Calculated properties

Ba3SrCu2Si4O14 in Cm was studied in MACE-MPA-0 (machine-learned potential), where its incompressibility equals 80 GPa.

WReNb₂Se₈ in #8 was studied in rVV10, where its incompressibility equals 50 GPa.